DFT results

compound, system, theory, remark, "doping reaction energy (reactant: bixbyite Gd2O3, by-product: monoclinic ZrO2) [eV per Gd]"
a free-standing (001) film of 6 cation layers cut from polar orthorhombic (Pca21) ZrO2, "polar axis c, 1×2 cell, with 2 × (OH⁻ added on the positive face and H⁺ added on the negative face), doped with 2 Gd for Zr and 1 O vacancy per 53 Å² cell, dopants in the outermost cation layer at the polarization's positive face", r2SCAN on r2SCAN+rVV10 geometries, not checked against measurements; includes a lasting rearrangement of the host, -0.316